Calculated properties

[DFT-PBE] BaSrZr2O6 (I-42m), (100) surface plane, 8.8 Å film: electron affinity = 2.1 eV
[DFT-PBE] In2GaP3 (I-4m2), (100) surface plane, 4.0 Å film: electron affinity = 3.6 eV
[PBE0@PBE] Mg3P2 (Pn-3m), (111) surface plane, 10.4 Å film: electron affinity = 2.3 eV
[DFT (LDA)] In2SeS (P21/m), 2D sheet, 2 layers: electron affinity = 4.2 eV
[DFT-PBE] marcasite LiO2, (001) surface plane, 5.3 Å film: electron affinity = 4.3 eV
[HSE06@PBE] alpha-Ga2O3 (R-3c), (0001) surface plane, 9.0 Å film: electron affinity = 3.6 eV; vs expt.: Ga2O3 (C2/m): electron affinity = 4 eV (approximate)
[DFT-r2SCAN] In3PAsSb (Imm2), (010) surface plane, 8.7 Å film: electron affinity = 3.9 eV
[r2SCAN+D3(BJ)] zinc-blende GaSb (F-43m), (110) surface, 8.8 Å film: electron affinity = 4.0 eV; vs expt.: electron affinity = 4.06 eV (single crystal, (110) face, photoelectric threshold minus gap)
[DFT-PBEsol] zinc-blende SiGe, (110) surface plane, 9.8 Å film, hydrogen-capped: electron affinity = 3.5 eV
[HSEsol] CaCdBr4 (C2/m), 2D sheet, 2 layers: electron affinity = 3.9 eV
[DFT-r2SCAN] Sc3AlN4 (C2/m), (010) surface, 6.2 Å film (remark: doubtful: the cells may differ in a second way, such as a distortion that only some of them made, so their differences needn't come from the stated change): electron affinity = 2.2 eV
[DFT-PBEsol] CsAg3S2 (C2/m), (100) surface plane, 21.9 Å film: electron affinity = 3.6 eV
[DFT-HSE06] InOCl (Pmmn), 2D sheet, 1 layer: electron affinity = 4.6 eV
[HSE06@PBE] ZrSSe (P3m1), 2D sheet, 5 layers (remark: doubtful): electron affinity = 5.0 eV
[DFT-HSE06] KI, film with its surfaces parallel to the (001) planes, about 10 Å thick, with Rb for the outermost K: electron affinity = 1.2 eV
[PW91] HfSnS4 (C2/m), 2D sheet, 2 layers: electron affinity = 6.3 eV